Simulation summary

LDA gives a parallel bilayer of GaSe-type AlSe in AbbA AbbA stacking (sites labeled bottom to top, uppercase for anions and lowercase for cations) (remark: not checked against measurements) a stacking energy relative to AbbA BccB of 50.08 meV per unit cell and a vdW gap d_vdW (atomic plane to atomic plane) of 3.836 angstrom.